DFT results

[r²SCAN] a-InGaZnO₄ (cooling rate 3 K/ps), O atom (bonded to 1 In, 1 Ga and 1 Zn; 2.45 Å from the defect) at interstitial H (charge -1; as H on metal; nearest metals Ga at 1.6 Å, Zn at 1.8 Å, Zn at 2.5 Å, Ga at 2.6 Å and Zn at 2.7 Å) (remark: such values missed their lab check; a learned potential made the glass; usually not the lowest form at this charge): C_Q(¹⁷O) = 5.63 MHz, quadrupole asymmetry parameter η = 0.15